First-principles data

r2SCAN predicts that the Y(Al)–Y(Al) pair in alpha-aluminium oxide (most stable geometry for each charge state) (remark: the supercell may bias an open shell's anisotropy; not checked against measurements) has a biaxial strain coefficient of the formation energy ((001) plane, tensile strain positive) in charge state -1, Fermi energy at the valence-band maximum of -969 meV/%, a lowest slope of formation energy vs. tensile strain among defect orientations, uniaxial stress along [100], charge -1, Fermi level at the valence band maximum of -397 meV/% and a maximum strain derivative of the defect formation energy over orientations, uniaxial tension along [100], charge state -1, Fermi level at the VBM of -285 meV/%.
HSE06 predicts that Ti on Hf's site next to a vacancy of O in monoclinic HfO2 in P21/c (in its lowest form at each charge) (remark: the supercell may bias an open shell's anisotropy; not checked against measurements) has a biaxial strain coefficient of the formation energy ((001) plane, tensile strain positive) in charge state +1, Fermi energy at the valence-band maximum of 77 meV/% and a slope of defect formation energy vs. tensile strain, uniaxial stress along [100], charge +1, Fermi level at the valence band edge of 33 meV/%.